Simulation summary

r²SCAN+rVV10 run on amorphous SiO₂ with 4.1 F/nm², etch step (*O)SiF3 + CF3(g) → *OCF3 + SiF3(g) (CF3• breaking the last Si-O back bond, from the O side; once the site has reacted with 1 HF), starting geometry around one Si atom: Si-F bonds of 1.56, 1.56 and 1.57 Å, Si-O bond of 1.60 Å, in a cell of 1.45 nm² (remark: one patch of a glass that a learned potential made; one site of one small amorphous model; the surface is metastable, as it has a lower form) finished: QTAIM charge of the reacting O atom in the transition state = -1.53 e, QTAIM charge of the reacting Si atom in the transition state = 3.06 e, QTAIM charge of the reacting C atom in the transition state = 2.32 e
r²SCAN+rVV10 run on hydroxylated TiO₂(001) (anatase), 4.7 terminal OH nm⁻², etch step *Ti + *OH + HI(g) → *Ti-I + H2O(g) (HI turning OH into H2O), 1.28 nm² supercell (remark: the saddle covers only a later part of the step; the saddle may be that of another motion) finished: QTAIM charge of the reacting O atom in the transition state = -1.24 e, QTAIM charge of the reacting I atom in the transition state = -0.63 e, QTAIM charge of the reacting H atom in the transition state = 0.58 e
r²SCAN+rVV10 run on bare Ta(110) surface, reaction OMe* + H* → MeOH (ligand's removal by adsorbed hydrogen; following MeOH → OMe* + H*), 1.23 nm² supercell finished: Bader net atomic charge on the reacting O atom, transition state = -1.23 e, Bader net atomic charge on the reacting H atom, transition state = 0.36 e